First-principles data

Crystal & Symmetry & Case & Theory & Mean distance to the nearest neighbour [Å] & Distance between the film's outermost nuclei [Å] & Shortest distance between two atoms [Å] \\
\hline
Ba4AgGe & C2/c & (001) surface, 9.2 Å film & r2SCAN meta-GGA & 3.308 & 7.976 & 3.202 \\
Ag4CuIn (010) & Amm2 & 7.4 Å film & r2SCAN meta-GGA & 2.685 & 6.703 & 2.430 \\
Ca3Mg4 (0001) & P6_3/m & 5.4 Å film & r2SCAN meta-GGA & 3.282 & 3.176 & 3.118 \\
Co2ZnAl3 (101) & P4/mmm & 10.9 Å film & DFT (PBEsol) & 2.429 & 10.28 & 2.331 \\
Ag2ClF2 (001) & Fddd & 7.1 Å film & r2SCAN meta-GGA & 2.234 & 6.411 & 2.104 \\
Ag7In3 (100) & C2/m & 21.9 Å film & r2SCAN meta-GGA & 2.901 & 20.78 & 2.821 \\
CuAu-type LiBi (110) & - & 7.1 Å film & DFT (PBEsol) & 3.140 & 4.729 & 3.136 \\
La2In (010) & Pnma & 11.1 Å film & r2SCAN meta-GGA & 3.356 & 8.815 & 3.256 \\